Simulation summary

[r2SCAN with HSE06 band edges] SnZn2SiN4 (space group Pmn21), substitutional O on the N site, at (0, 0.68, 0.33), Wyckoff 2a: charge-state transition level (0/+) referenced to the VBM = 2.52 eV, charge-state transition level (0/+) under the CBM = 0.03 eV